Formula; Case; Functional; Remark; Result
amorphous In-Ga oxide (In:Ga = 1:1); O atom (neighbours In at 2.07 Å (which has 6 O), In at 2.16 Å (6 O), In at 2.19 Å (5 O), In at 2.21 Å (5 O)), defect-free, quenched sample 7; LAK ΔSCF on r²SCAN geometries; "not checked against measurements; a learned potential made the glass"; O 1s core-level shift (CLS) from the mean O binding energy in the pristine film 0.17 eV
Ge(100)-(2×1), with one H on each dimer atom; "etch step (*Ge)2Ge(OH)2 + HF(g) → (*Ge)GeF(OH)2 + *GeH (HF breaking the Ge-Ge back bond; once the site has reacted with 1 H2O), 1.28 nm² cell"; transition-state theory on rev-vdW-DF2//r²SCAN+rVV10; r2SCAN+rVV10 missed its lab check on barriers; "log10(r/s⁻¹) for barrier crossing per vacant site from the gas at 1 Torr and 25 °C -17.2; log10(r/s⁻¹) for barrier crossing per vacant site from the gas at 1 Torr and 250 °C -8.6; log10(r/s⁻¹) for barrier crossing per vacant site from the gas at 1 Torr and 600 °C -3.9; log10 of the rate constant in s⁻¹ for reaction from the adsorbed state at 25 °C -15.2; log10 of the rate constant in s⁻¹ for reaction from the adsorbed state at 250 °C -3.0; log10 of the rate constant in s⁻¹ for reaction from the adsorbed state at 600 °C 3.6"